We ran HISS on a Ge dangling bond (Ge_3≡Ge•) with added Cl near the HfO2/Ge(001) interface (bottom interface Ge(001)/HfO2, no. 2, 0.6 Å on the Ge side) (remark: one site in one model; the site was built around H, so may be tight; a lower structure may be missing; the passivant also bonds to other atoms; includes a wider rearrangement of the stack; not checked against measurements) and found that its passivation reaction energy (negative if exothermic) exchanging atoms with Cl2 molecules (Fermi level at mid-gap of Ge) is -2.26 eV and its passivation reaction energy (negative if exothermic) from HCl, releasing 1/2 H2 (Fermi level at mid-gap of Ge) is -1.24 eV.
When an O vacancy with added Cl near the interface of amorphous SiO2 on amorphous InGaZnO4 (model 2) (2.3 Å into the amorphous InGaZnO4 from interface 1) is calculated with HSE06 (remark: one site in one model; the defect moves or rebonds away from this site; an unsure charge correction; a lower structure may be missing; not checked against measurements), the passivation reaction energy (negative if exothermic) exchanging atoms with Cl2 molecules (Fermi level at mid-gap of amorphous InGaZnO4) is 1.08 eV and the passivation reaction energy (negative if exothermic) from HCl, releasing 1/2 H2 (Fermi level at mid-gap of amorphous InGaZnO4) is 2.06 eV.
We ran HISS on a Si dangling bond (backed by three O) with added Cl near the interface of nitrided SiO2 on Si(001) (5.9 Å into the amorphous SiO2 from interface 1) (remark: one site in one model; the site was built around H, so may be tight; a lower structure may be missing; not checked against measurements) and found that its passivation reaction energy (negative if exothermic) exchanging atoms with Cl2 molecules (Fermi level at mid-gap of Si) is -2.55 eV and its passivation reaction energy (negative if exothermic) from HCl, releasing 1/2 H2 (Fermi level at mid-gap of Si) is -1.53 eV.
We ran HISS on O vacancy with added Cl near the amorphous HfO2/amorphous In2O3 interface (6.5 Å deep in a-In2O3, measured from interface 1) (remark: one site in one model; a lower structure may be missing; not checked against measurements) and found that its passivation reaction energy (negative if exothermic) exchanging atoms with Cl2 molecules (Fermi level at mid-gap of amorphous In2O3) is -1.20 eV and its passivation reaction energy (negative if exothermic) from HCl, releasing 1/2 H2 (Fermi level at mid-gap of amorphous In2O3) is -0.18 eV.
We ran HSE06 on a Ga dangling bond (backed by two As and one O) with added Cl near the interface of Al2O3 on Ga-terminated GaAs(001) (in the GaAs layer, 0.5 Å from its lower cation-terminated (001) boundary with Al2O3 (interface 2)) (remark: one site in one model; the site was built around H, so may be tight; a lower structure may be missing; not checked against measurements) and found that its passivation reaction energy (negative if exothermic) exchanging atoms with Cl2 molecules (Fermi level at mid-gap of GaAs) is -2.09 eV and its passivation reaction energy (negative if exothermic) from HCl, releasing 1/2 H2 (Fermi level at mid-gap of GaAs) is -1.11 eV.